Simulation summary

When O-site N (N_O) in rutile stannic oxide (1 in every 16 substituted) is calculated with DFT-PBEsol, the net spin moment of the cell is 1 μB and the largest spin moment on one atom is 0.577 μB.
When La-site Ba (Ba_La) in Pd2LaGe2 (I4/mmm, tetragonal) (1 in every 5 substituted) is calculated with rVV10, the density of states within about 0.4 eV of the Fermi level is 0.618 states/eV per atom.
We ran PBE+D3(BJ) on a sheet of VSnSSe3 (Cm) (1 layer) and found that its net moment is 0.1 μB/atom.
We ran r2SCAN+rVV10 on neutral Ir on the vanadium site (Ir_V) in Cu3Au-type Ir3V (32-atom cell, V-rich growth conditions) and found that its defect formation energy is 3.3 eV.